{"compound": "Zn6S3Se2Te", "space_group": "P3m1", "system": "+1.5% biaxial strain in the (0001) plane", "method": "DFT (r2SCAN)", "remark": "without LO-TO splitting", "highest-frequency Γ mode without LO–TO splitting [1/cm]": 327}